1. Ag₂SnSiTe₄ [Fmm2]: r²SCAN+rVV10 shifted to the HSE06 gap refractive index extrapolated to infinite wavelength 3.45, ion-clamped dielectric constant 11.9, refractive index at a wavelength of 589 nm 2.86, optical anisotropy Δn in the long-wavelength limit 1.127, Δn(589 nm) 1.159, direct absorption onset at α = 1 μm⁻¹ 1.43 eV